r2SCAN+rVV10 predicts that UCuLiTe3 [No. 11] has an average Bader volume of Li of 4.0 Å^3, an average Bader volume of Cu of 14.0 Å^3, an average Bader volume of U of 22.6 Å^3 and an average Bader volume of Te of 38.6 Å^3.
r2SCAN gives BaN4 [No. 2] an average Bader volume of Ba of 24.9 Å^3 and an average Bader volume of N of 14.5 Å^3.
r2SCAN gives RuRh2Ga4 [I4/mmm] an average Bader volume of Ru of 17.6 Å^3, an average Bader volume of Rh of 17.5 Å^3 and an average Bader volume of Ga of 12.9 Å^3.
r2SCAN predicts that MoNiGa [Imma] has an average Bader volume of Mo of 15.3 Å^3, an average Bader volume of Ni of 11.7 Å^3 and an average Bader volume of Ga of 11.8 Å^3.
r2SCAN+U gives V3NaF10 [No. 15] an average Bader volume of Na of 8.8 Å^3, an average Bader volume of V of 7.9 Å^3 and an average Bader volume of F of 15.7 Å^3.
r2SCAN predicts that AuPdVTa [No. 99] has an average Bader volume of Ta of 15.8 Å^3, an average Bader volume of V of 11.4 Å^3, an average Bader volume of Pd of 17.1 Å^3 and an average Bader volume of Au of 20.0 Å^3.
r2SCAN+U gives FeMnP4O12 [No. 15] an average Bader volume of Mn of 10.0 Å^3, an average Bader volume of Fe of 9.4 Å^3, an average Bader volume of P of 2.8 Å^3 and an average Bader volume of O of 15.8 Å^3.
r2SCAN+rVV10 predicts that C12H10CdN2O4 [No. 98] has an average Bader volume of N of 13.1 Å^3, an average Bader volume of H of 6.0 Å^3, an average Bader volume of Cd of 14.8 Å^3, an average Bader volume of C of 10.3 Å^3 and an average Bader volume of O of 17.6 Å^3.
r2SCAN+U predicts that Nb2PuO8 [No. 12] has an average Bader volume of Pu of 14.5 Å^3, an average Bader volume of Nb of 9.4 Å^3 and an average Bader volume of O of 13.1 Å^3.
r2SCAN gives RhZrY [No. 59] an average Bader volume of Y of 17.0 Å^3, an average Bader volume of Zr of 19.3 Å^3 and an average Bader volume of Rh of 30.7 Å^3.
r2SCAN predicts that InCa2LiGe2 [No. 62] has an average Bader volume of Li of 3.9 Å^3, an average Bader volume of Ca of 14.8 Å^3, an average Bader volume of In of 26.7 Å^3 and an average Bader volume of Ge of 37.2 Å^3.
r2SCAN gives Ti5Ge3 [P63/mcm] an average Bader volume of Ti of 11.9 Å^3 and an average Bader volume of Ge of 22.8 Å^3.